At the r²SCAN level, Sb at the coincidence-site interface formed by joining Mo(110) to Ru(0001) (one impurity atom per 1.05 nm², near-coincidence match of 15:16 surface cells, in-plane rotation 24.7°, misfit accommodated by straining the ruthenium 3% and 0.9%) (remark: not checked against measurements; an idealized interface, with no sites tried inside the Ru) shows a solute segregation energy from a bulk Mo substitutional site to the Ru fracture surface (negative = favourable) of -2.67 eV.
At the r²SCAN level, In at the bcc Mo Σ19 (116)[1-10] symmetric tilt boundary (area per solute atom of 0.61 nm²) (remark: not checked against measurements) shows a FS segregation energy with the solute staying at the site exposed by cleavage, substitutional site in bulk Mo as zero (negative = bound) of -2.28 eV.
According to r²SCAN, Si at the Mo/TaN coincidence phase boundary, (110) plane of Mo against the N-terminated (0001) plane of WC-type TaN (interfacial solute density of one atom per 1.05 nm², 15:14 surface cells in coincidence at 0.4°, TaN side strained by 1.4% and -0.7%) (remark: not checked against measurements; an idealized interface, with no sites tried inside the TaN; the fracture surfaces are metastable) has a surface segregation energy, substitutional solute in bulk Mo to the Mo fracture surface, negative if bound of -1.60 eV.
According to r²SCAN+rVV10, Al-doped Mo(110)/bilayer graphene coincidence interface (a single solute atom per 1.12 nm², 16:22 in-plane cell ratio, misoriented by 6.2°, graphene strained -0.1%/-2.6%) (remark: not checked against measurements; an idealized interface, with no sites tried inside the graphene) has a free-surface segregation energy from a substitutional site in bulk Mo (negative if bound) (solute on the graphene fracture surface) of 3.35 eV.
According to r²SCAN, Re at the coincidence-site interface formed by joining Mo(110) to Ti(0001) (one impurity atom per 1.05 nm², near-coincidence match of 15:14 surface cells, in-plane rotation 0.4°, misfit accommodated by straining the titanium 1.4% and -0.6%) (remark: not checked against measurements; an idealized interface, with no sites tried inside the Ti; the partner has distorted; a lower, rearranged form isn't counted; may depend strongly on the coverage; the host has moments that may be an artifact) has a solute segregation energy from a bulk Mo substitutional site to the Ti fracture surface (negative = favourable) of 0.77 eV.